Calculated properties

Q: What does r2SCAN give for Y2Co3Sn5 in Cmc2_1?
A: The Bader partial charge averaged over Y sites is 1.60 e, the Bader partial charge averaged over Co sites is -0.67 e and the Bader partial charge averaged over Sn sites is -0.24 e.

Task: estimate the r2SCAN result for Li5SbS in P4/mmm.
Answer: density of states effective mass for electrons 0.46 m0, NC (300 K) 7.7e+18 cm^-3, energy difference between the first and second conduction bands 0.23 eV, valence-band hole effective mass 0.33 m0, density-of-states mass md* for holes 1.1 m0 and effective density of states in the valence band at 300 K 3e+19 cm^-3

Q: What does r2SCAN+rVV10 give for BaSn2Bi3 in Pmmn?
A: The mean Ba Bader volume is 27.9 Å³, the mean Sn Bader volume is 33.0 Å³ and the mean Bi Bader volume is 37.7 Å³.

Q: What does r2SCAN shifted to the HSE06 gap give for Cu2O3 in Fdd2?
A: The refractive index for 589 nm light polarised parallel to the a-axis is 4.24, the index of refraction along b at a wavelength of 589 nm is 4.25 and the index of refraction for c-polarized light (589 nm) is 3.75.

Task: estimate the HSE06 result for YMnInTe3 in P2_1/m.
Answer: theoretical Eg 1.17 eV

Task: estimate the r2SCAN result for Y8C4Bi in C2/m.
Answer: electronic density of states at the Fermi level N(EF) 0.42 per eV per atom

Task: estimate the r2SCAN result for Pd2Cu3Zn4 in C2/m.
Answer: spectral extent of optical hyperbolicity 0.00 eV and average imaginary part of the interband relative permittivity (800–2500 nm) 22

Q: What does r2SCAN give for WPt12Ga3 in P4/mmm?
A: The C11 is 336 GPa, the C12 is 199 GPa, the C13 is 196 GPa, the C33 is 325 GPa, the C44 is 90.2 GPa and the C66 is 104 GPa.

Q: What does r2SCAN give for LiBa2Cu3O6 in Fmmm?
A: The Bader partial charge averaged over Li sites is 0.91 e, the Bader partial charge averaged over Ba sites is 1.60 e, the Bader partial charge averaged over Cu sites is 1.02 e and the Bader partial charge averaged over O sites is -1.19 e.

Q: What does HSE06 give for Sb2(PO4)3 in R-3?
A: The theoretical minimum direct band gap is 3.11 eV and the theoretical band-gap energy (incl. SOC) is 1.22 eV.

Q: What does r2SCAN+rVV10 give for Cu2InTe3 in Cc?
A: The Bader partial charge averaged over Cu sites is 0.22 e, the Bader partial charge averaged over In sites is 0.77 e and the Bader partial charge averaged over Te sites is -0.40 e.

Q: What does r2SCAN give for MgPtAu in Cm?
A: The E_f is -0.61 eV atom⁻¹.